compound	symmetry	functional	remark	top zone-centre optical mode [cm^-1]
CsK2I3	P-3m1	PET-MAD-S 1.6+D3(BJ) (machine-learned potential)	without LO-TO splitting	128